DFT results

| formula | case | method | remark | result |
|---|---|---|---|---|
| Ru–CO bond cleavage in adsorbed Ru(CO), giving Ru* + CO*, on Ru(0001) | - | rev-vdW-DF2 | this method puts whole depositions too far uphill | ΔE_rxn (species adsorbed separately) -0.19 eV |
| gas-phase reaction As(OEt)3 + HF → AsF(OEt)2 + EtOH | - | PBE0-D3(BJ) | not checked against measurements; the barrier from the reactants' complex may be much higher | ΔH‡ (298 K), one step, relative to separated reactants 40.7 kJ mol⁻¹; activation entropy ΔS‡ at 298 K and 1 bar, elementary step, referenced to the isolated reactants -158 J/(mol K) |
| the reaction 2 Co(Me-amd)2(g) + 11 AlH3(N(CH3)3)(g) → Co2Al9(s) + 2 AlH2(Me-amd)(g) + 11 N(CH3)3(g) + 2 CH3CN(g) + 2 HCN(g) + 31/2 H2(g) + 2 CH4(g) | Me-amd: N,N'-dimethylacetamidinate | ωB97M-V with measured sublimation enthalpies and rev-vdW-DF2's formation energy of the solid | this method missed its lab check | 298 K reaction enthalpy -2.92 eV |
| N–Ca pair (neutral atoms, isolated) | lowest electronic state found, relative to the separated-atom limit | scalar-relativistic MP2 | not checked against measurements | interaction energy ΔE_int at 0.1 Å 10341.8 eV; interaction energy ΔE_int at 0.125 Å 7266.1 eV; interaction energy ΔE_int at 0.15 Å 5366.1 eV; interaction energy ΔE_int at 0.2 Å 3177.4 eV; interaction energy ΔE_int at 0.25 Å 2002.5 eV; interaction energy ΔE_int at 0.3 Å 1327.2 eV |